Calculated properties

## Cs2PbNb6Cl18 in R-3
r2SCAN+rVV10 results
energy offset between the first and second valence bands: 0.88 eV

## C8H16Au2N8Pt in P-1
r2SCAN+rVV10 results
energy offset between the first and second valence bands: 1.80 eV

## orthorhombic Ce$_2$N$_4$SrZn in Cmcm
DFT (r2SCAN) results
energy offset between the first and second valence bands: 0.00 eV

## KMgVO4 in R-3
DFT (r2SCAN) results
energy offset between the first and second valence bands: 0.00 eV

## tetragonal Br$_2$ORb$_4$ in I4/mmm
r2SCAN+rVV10 results
energy offset between the first and second valence bands: 0.00 eV

## triclinic Bi$_7$O$_{24}$ScTi$_6$ in P1
DFT (r2SCAN) results
energy offset between the first and second valence bands: 0.28 eV

## AlLiRb₂Br₆ in P3̄m1, #164
r2SCAN+rVV10 results
energy offset between the first and second valence bands: 0.16 eV

## monoclinic O$_{14}$Sr$_5$W$_3$ in Cc
DFT (r2SCAN) results
energy offset between the first and second valence bands: 0.00 eV